ordered Hf$_{0.5}$Zr$_{1.5}$NiGeSi (space group Cm) by MACE-MPA-0 (machine-learned potential) => V/N 16.4 Å^3/atom
AtIBr$_2$ (space group Cmc2$_1$), at 2 GPa by rev-vdW-DF2 => calculated smallest direct gap 0.640 eV
Mn5SeTe4 (space group I-4m2) by HSE06 (remark: not the ground state) => K$_0$ 43 GPa
La2Ga2In2O (space group I4/mmm) by HSE06 => V/N 24.6 Å^3/atom
Al$_5$Cd (space group Pmma), on the lattice of Al5Zn by r²SCAN => mean nearest-neighbour distance 2.693 angstrom, average Cd-site bond length (11 nearest neighbors) 2.794 angstrom
Sn$_3$Nb$_2$SSe$_9$ (space group P3m1) by r2SCAN+rVV10 => heat of formation -0.62 eV/atom
Pb3HgSe2Te2 (space group Amm2) by HSE06 => heat of formation -0.42 eV/atom
Pd4CoIr7 (space group C2) by v2-sregTM => magnetization M 0.23 μ_B/atom